Calculated properties

At the harmonic transition-state theory on rev-vdW-DF2 level, the transformation of surface-bound Ta(CH3O)4(NH2) into surface-bound Ta(CH3OH)(CH3O)3(NH) on the nitrogen-terminated (10-11) face of epsilon-TaN (remark: this method missed its lab check on barriers) shows a base-10 logarithm of the reverse reaction rate constant in s⁻¹ at 300 °C of 6.6.